r²SCAN predicts that Sc substituting for Al at the Σ5 (210)[001] symmetric tilt grain boundary in L12 Al3Sc (substituting on the most open Al site, one antisite atom per 1.12 nm²) (remark: not checked against measurements) has an impurity segregation energy with respect to a substitutional lattice site in bulk Al3Sc (negative if bound) of -0.32 eV.